DFT results

[DFT-PBEsol] Ag5Mg (R32): DOS near E_F (about ±0.2 eV) = 0.282 states/eV per atom
[HISS] cubic SnZr3 (Pm-3m) (remark: doubtful: the k-mesh, or the interpolation on it, may be too coarse): DOS near E_F (about ±0.2 eV) = 0.744 states/eV per atom, Fermi-surface average of v_F = 3.309 10⁵ m/s